| crystal | system | functional | remark | result |
|---|---|---|---|---|
| am-InGaZnO₄ | Ga atom (neighbours O at 1.78, 1.85 and 1.87 Å; H at 1.63 Å; nearest metal Zn at 2.87 Å; 1.63 Å from the defect) at an O vacancy holding one H (charge +1; as H on metal; the missing O was bonded to 2 In, 1 Ga and 1 Zn; nearest metals Ga at 1.7 Å, In at 2.4 Å, Zn at 2.6 Å, In at 2.8 Å and Zn at 3.2 Å) | LAK ΔSCF on r2SCAN geometries | not checked against measurements; a learned potential made the glass; without the cell's charged background, about 0.2 eV higher per unit of positive charge | ΔBE(Ga 2p) relative to the Ga mean in the defect-free film 0.15 eV |
| B(OMe)3 adsorbed on α-cristobalite SiO2(101) with 4.9 single silanols per nm² | not dissociated, surface concentration 0.61E14 cm-2 | r2SCAN+rVV10 | this method missed its lab check | adsorption energy E_ads (negative = exothermic) -0.95 eV |